crystal & case & method & remark & result \\
\hline
clean amorphous InGaZnO$_4$ & surface In atom (bonded to 4 O, and to N of the adsorbate; 1.1 Å below the adsorbate-free surface's top heavy atom) beside intact adsorbed Sn(NMe2)4, coverage 0.86 per nm² & r2SCAN on r2SCAN+rVV10 geometries & one small patch, and a learned potential made the glass & Bader atomic charge q(In) in the electronic ground state 1.83 e; Bader atomic charge q(In) in the core-hole final state, hole charge counted 2.24 e \\
gaseous BOF2 & name: difluorooxoboron & ωB97M-V//ωB97X-D3(BJ) & - & weight of O-centered 2p orbitals in the vertical-ionization hole orbital 84 %; weight of F-centered 2p orbitals in the vertical-ionization hole orbital 12 %; RMS radius of the orbital vacated by vertical ionization 1.1 Å \\